Simulation summary

inverse spinel magnesium indium sulfide (Imma) was studied in HSE06, where its a-axis lattice constant equals 7.652 Å, its b lattice parameter equals 7.566 Å and its c equals 10.709 Å.